CaLa$_{2}$In$_{9}$ intermetallic (P4/mmm, #123), neutral La vacancy, calculated in a cell of 24 atoms | r2SCAN+SOC | density of states within about 0.4 eV of the Fermi level 0.514 states/eV per atom